1. rhombohedral MgCaP₂Se₆ in R3, 2D form, 3-layer stack: r2SCAN+D3(BJ) electron affinity (EA) 4.01 eV
2. Pb2CdSeTe2 in Imm2, (100) surface, 8.7 Å film: vdW-DF2 electron affinity (EA) 4.57 eV
3. rhombohedral ZrIn₂I₆ in R3̄, 2D form, 4-layer stack: DFT-r2SCAN electron affinity (EA) 4.18 eV
4. (110)-oriented vacancy-ordered double perovskite rubidium hexabromopalladate surface, slab thickness = 3.6 Å: HISS electron affinity (EA) 4.92 eV
5. (101)-oriented tetragonal rubidium hexachlorotellurate surface in I4/m, slab thickness = 5.9 Å: mBEEF electron affinity (EA) 3.51 eV
6. (112̄0)-oriented rhombohedral Ga₃B₂NP₄ surface in R3m, slab thickness = 5.2 Å: r2SCAN+SOC electron affinity (EA) 5.33 eV
7. orthorhombic vanadium oxytrifluoride in Cmc2₁, 2D form, 2-layer stack: mBEEF electron affinity (EA) 6.66 eV
8. monoclinic Sn₃ZrS₇Se in Pm, 2D form, 2-layer stack: r2SCAN+D3(BJ) electron affinity (EA) 5.82 eV
9. (010)-oriented orthorhombic SnSiGe₂ surface in Pmc2₁, 21.3 Å thick hydrogen-passivated film: vdW-DF2 electron affinity (EA) 4.13 eV
10. rhombohedral Th₂S₂SeH₂ in R3̄m, 2D form, 3-layer stack: HSE06+D3(BJ) electron affinity (EA) 4.24 eV
11. (100)-oriented tetragonal Al₃B₂As₅ surface in I4̄m2, slab thickness = 3.7 Å: DFT-PBEsol electron affinity (EA) 3.88 eV
12. (112̄0)-oriented rhombohedral Hg₃Cd₂S₂Te₃ surface in R3m, slab thickness = 4.4 Å: SCAN+rVV10 electron affinity (EA) 3.80 eV
13. Mo₂TiS₅Se, 2D form: rMS-RPBEl (remark: doubtful) electron affinity (EA) 5.67 eV
14. monoclinic Sn₃V₂S₁₀ in C2/m, 2D form, 2-layer stack: HSE03 (remark: doubtful: the cells may be in different spin or electronic states, so their differences needn't come from the stated change) electron affinity (EA) 6.26 eV
15. (112̄0)-oriented trigonal SnLiRbF₆ surface in P312, slab thickness = 10.8 Å: DFT-r2SCAN electron affinity (EA) 3.96 eV
16. BaOsFeO6 in P312, (11-20) surface, 7.6 Å film: DFT-r2SCAN electron affinity (EA) 5.24 eV
17. monoclinic niobium oxide dibromide in C2, 2D form, layer count 1: r2SCAN+D3(BJ) electron affinity (EA) 4.82 eV
18. rhombohedral VTe₂H in R3m, 2D form, layer count 1: HSE06+D3 electron affinity (EA) 3.71 eV
19. (010)-oriented orthorhombic SnHfGe₂O₈ surface in Imm2, slab thickness = 9.9 Å: r2SCAN+D3(BJ) electron affinity (EA) 5.10 eV
20. ScAgSe2 in P212121, (001) surface, 13.1 Å film: DFT (LDA) electron affinity (EA) 5.38 eV
21. Bi2Sb4S4Te5 in Cm, sheet, 1 layer: rVV10 electron affinity (EA) 4.83 eV
22. Sc3AsTe3 in P21/m, (010) surface, 9.9 Å film: DFT (LDA) electron affinity (EA) 5.08 eV
23. AsS2, neutral S vacancy (next to 2 As) in a sheet, 30-atom cell: DFT-PBEsol (remark: doubtful) electron affinity (EA) 3.89 eV
24. (101)-oriented tetragonal Zr₂N₂O surface in I4/mmm, slab thickness = 11.3 Å: DFT-HSE06 electron affinity (EA) 2.41 eV